DFT results

## fluorinated (-111) surface of monoclinic HfO2 with 18.3 F atoms per nm², surface Hf atom (bonded to 3 O and 4 F, and to N of the adsorbate; 2.0 Å below the adsorbate-free surface's top heavy atom) beside intact adsorbed HNMe2, adsorbed at an areal density of 0.76/nm²
HSE06 ΔSCF on r2SCAN+rVV10 geometries results
remark: its lab check passed, but had no case like this; the surface is metastable, as it has a lower form; a bond of the surface opens; less sure for a transition metal in a compound
core-level Hf 4f7/2 binding-energy shift (relative to the substrate's own line): 1.01 eV